| Formula | Symmetry | System | Theory | Remark | Result |
|---|---|---|---|---|---|
| gaseous SiH3Et⁺ | - | doublet, cation of: ethylsilane | ωB97X-D3(BJ) | - | centre-to-ligand Si–H distance 1.470 Å; centre-to-ligand Si–C distance 2.176 Å; smallest angle between Si–C and Si–H bonds at the same Si atom 99 °; maximum C-Si-H angle 100 °; H–Si–H valence angle 117 ° |
| amorphous Al2O3 with 7.2 OH per nm² | - | reaction O-H* + benzaldehyde → O-(benzaldehyde·H)*, 1.11 nm² cell, gas at 10 Pa | transition-state theory on HSE06-D3(BJ)//r2SCAN+rVV10 | r2SCAN+rVV10 missed its lab check on sticking probabilities; a higher saddle may lie on the way; no saddle was found; one patch of a glass that a learned potential made; other bonds change too; the path is probably at a poor site; the slab has a lower form | log10 of the site-normalized forward reaction rate in s⁻¹ at 250 °C, treating the reaction as irreversible 4.3 |
| InP | F-43m | in biaxial tension in (110), equal strains in the plane, free along its normal | r²SCAN | - | biaxial modulus in the linear elastic regime 134 GPa |
| w-GaN:Sc with Sc at 16.7% of cation sites | - | (0001) layer biaxially strained by +3%, one Ga$_{40}$Sc$_{8}$N$_{48}$ quasirandom cell, no configurational averaging | DFT-LDA | the same calculation in r2SCAN+rVV10 missed its lab check | high-frequency relative permittivity ε$_{∞}$ perpendicular to c 6.15; optical dielectric constant along the c-axis 6.22 |
| polar orthorhombic (Pca21) HfO2 with Sn on 6.25% of the cation sites | - | (111) film at +2% biaxial strain, one quasi-random Hf30Sn2O64 cell, single domain, axis 1 the long one and 3 along the polarization as counted from fluorite | r²SCAN | not checked against measurements | piezoelectric tensor component e$_{33}$ -2.07 C m⁻²; piezoelectric tensor component e$_{31}$ -4.02 C m⁻²; piezoelectric tensor component e$_{32}$ -2.15 C m⁻²; piezoelectric tensor component e$_{15}$ -0.69 C m⁻²; piezoelectric tensor component e$_{24}$ 0.45 C m⁻² |
| gaseous TaBr | - | - | PBE0-D3(BJ) | spin-orbit coupling is treated only roughly; a ground state's spin is unsure | dipole moment 2.13 D; HOMO eigenvalue -5.53 eV; calculated ε$_{LUMO}$ − ε$_{HOMO}$ 2.90 eV; zero-point vibrational energy 1.6 kJ mol⁻¹; standard molar entropy at 298 K 268 J/(mol K); strongest IR band position (harmonic) 264 cm⁻¹ |
| neutral Ta atom interacting with a neutral Os atom in vacuum | - | lowest electronic state found, unrestricted calculation | scalar-relativistic r2SCAN | - | expectation value of S² at a separation of 1.6 Å 0.76; expectation value of S² at a separation of 1.8 Å 0.76; expectation value of S² at a separation of 2 Å 0.77 |
| wurtzite GaN | - | Sb on the N site (Sb$_{\mathrm{N}}$), charge +2, spin 1, about C1 symmetry, nucleus: Ga with 3 N at 1.91 Å and 1 Sb at 2.55 Å, 2.55 Å from the atom with the most spin | DD-PBE0 on HSE06 geometries | the ground state is unsure | ⁶⁹Ga nuclear quadrupole coupling eQV_zz/h 58.1 MHz; Voronoi atomic spin population ρ 0.071 electrons |
| InGaZnO$_{4}$ | P2/m | F interstitial (F$_{\mathrm{i}}$), Ga and Zn ordered in rows, charge +2, spin 3/2, about Cs symmetry, nucleus: Zn with 5 O at 1.95 to 2.24 Å, 4.98 Å from the atom with the most spin, mean of 2 alike | r2SCAN on HSE06 geometries | - | quadrupole coupling constant of ⁶⁷Zn -5.92 MHz; Voronoi atomic spin population ρ 0.016 electrons |
| free-standing (110)-cut membrane of rutile-structured GeO$_{2}$ (P42/mnm) comprising 4 cationic layers | - | 2×1 cell, with 2 × (O replaced by 2 F) on each face per 36 Å² cell | r2SCAN+rVV10 | not checked against measurements | effective coordination number in cation layer 1 from the surface, averaged over both faces 5.8; effective coordination number in cation layer 2 from the surface, averaged over both faces 6.0 |
| Mg at the Σ11 (113)[1-10] symmetric tilt grain boundary in fcc Rh | - | substituting on the most open Rh site, one solute atom per 0.84 nm² | r²SCAN | this method missed its lab check | energy of the segregated solute minus that of the solute on a substitutional site in bulk Rh -0.20 eV |
| baddeleyite (ZrO$_{2}$) | - | native O interstitial (O$_{\mathrm{i}}$), charge -1, spin 1/2, about C1 symmetry, nucleus: O with 2 O at 2.04 to 2.32 Å and 3 Zr at 2.11 to 2.36 Å, part of the defect and with the most spin | HSE | this charge is never the stable one | local p-channel spin population (PAW-sphere projection) 0.516 electrons |